Task: estimate the DFT (PBEsol) result for P substituting for S (site 2 of 2) in Na2AgIn3S6 (C2/m) (1 in 18) (remark: doubtful).
Answer: total spin moment ms of the cell 0.212 Bohr magnetons and maximum atom-resolved spin moment 0.034 Bohr magnetons

Q: What does DFT (PBE) give for carbon on the nitrogen site (site 1 of 3) in Al₄N₃P (Pm, no. 6) (1 in every 12, with +1.5% equibiaxial strain parallel to (001) in the ordered crystal's frame) (remark: doubtful)?
A: The total spin moment ms of the cell is 0.315 Bohr magnetons and the maximum atom-resolved spin moment is 0.037 Bohr magnetons.

Task: estimate the DFT (PBEsol) result for a neutral Cu vacancy in Cu2GaAlO4 (P-3m1) (under -1.2% of biaxial strain in the (0001) plane, 32-atom cell) (remark: doubtful).
Answer: total spin moment ms of the cell 0.443 Bohr magnetons and maximum atom-resolved spin moment 0.100 Bohr magnetons

Task: estimate the DFT (PBEsol) result for nitrogen on the oxygen site (next to 2 Mg) in ordered MgCd₀.₅Zn₀.₅SO (Pm, no. 6) (doped with 25% nitrogen).
Answer: total spin moment ms of the cell 0.960 Bohr magnetons and maximum atom-resolved spin moment 0.396 Bohr magnetons

Task: estimate the LAK result for neutral copper at an interstitial site in SnZrBa₂O₆ (I4/m, no. 87) (30-site supercell) (remark: doubtful: the moment doesn't fit the electron count, so bands are partly filled on this k-mesh).
Answer: total spin moment ms of the cell 0.556 Bohr magnetons and maximum atom-resolved spin moment 0.146 Bohr magnetons

Task: estimate the optB86b-vdW result for a neutral molybdenum interstitial in ordered W₀.₂₅Mo₀.₇₅S₂ (Pmm2, no. 25) (24-site supercell) (remark: doubtful).
Answer: total spin moment ms of the cell 0.002 Bohr magnetons

Q: What does vdW-DF2 give for Nb substituting for Sn (site 1 of 4) in Sn4S5Se3 (Pm) (12.5% Nb) (remark: doubtful: the moment doesn't fit the electron count, so bands are partly filled on this k-mesh)?
A: The total spin moment ms of the cell is 0.555 Bohr magnetons and the maximum atom-resolved spin moment is 0.234 Bohr magnetons.

Q: What does DFT (PBE) give for zirconium on the titanium site in WTiCN (P3m1, no. 156) (doped with 25% zirconium) (remark: doubtful)?
A: The total spin moment ms of the cell is 2.592 Bohr magnetons.

Task: estimate the DFT (r2SCAN) result for bromine on the sulfur site (next to 1 Cd and 3 Zn) in Zn₂Cd₄S₃Se₃ (P3m1, no. 156) (1 in every 9 substituted) (remark: doubtful: the moment doesn't fit the electron count, so bands are partly filled on this k-mesh).
Answer: total spin moment ms of the cell 0.556 Bohr magnetons and maximum atom-resolved spin moment 0.030 Bohr magnetons

Q: What does DFT (PBE) give for selenium on the chlorine site in LaCl₃ (P3̄, no. 147) (1 in every 18 substituted)?
A: The total spin moment ms of the cell is 1 Bohr magnetons and the maximum atom-resolved spin moment is 0.601 Bohr magnetons.

Task: estimate the DFT (PBE) result for bismuth on the platinum site in PtRb₂Cl₄ (P4/mmm, no. 123) (1 in every 4 substituted).
Answer: total spin moment ms of the cell 1 Bohr magnetons and maximum atom-resolved spin moment 0.297 Bohr magnetons

Task: estimate the PBE+D3(BJ) result for silicon on the aluminum site (site 4 of 4) in ordered AlTe₀.₂₅Se₀.₅S₀.₂₅ (P3m1, no. 156) (1 in every 16, with +0.75% equibiaxial strain parallel to (0001) in the ordered crystal's frame) (remark: doubtful).
Answer: total spin moment ms of the cell 0.334 Bohr magnetons and maximum atom-resolved spin moment 0.033 Bohr magnetons

Q: What does hybrid DFT (HSE06) give for platinum on the silver site in Ag₂O (P4₂/nnm, no. 134) (-0.8% (001) epitaxial strain, dopant fraction 1/16) (remark: doubtful)?
A: The total spin moment ms of the cell is 0.998 Bohr magnetons.

Task: estimate the revPBE result for N substituting for O (site 2 of 2) in BaZrO3 (I4/mcm) (16.7% N).
Answer: total spin moment ms of the cell 1 Bohr magnetons and maximum atom-resolved spin moment 0.805 Bohr magnetons

Task: estimate the DFT (PBEsol) result for nickel on the zinc site in ZnCoO₃ (R3̄, no. 148) (1 in every 8 substituted).
Answer: total spin moment ms of the cell 5.999 Bohr magnetons and maximum atom-resolved spin moment 0.674 Bohr magnetons

Q: What does DFT (r2SCAN) give for silver on the strontium site in CdSrF₄ (R3̄m, no. 166) (1 in every 4 substituted)?
A: The total spin moment ms of the cell is 1 Bohr magnetons and the maximum atom-resolved spin moment is 0.603 Bohr magnetons.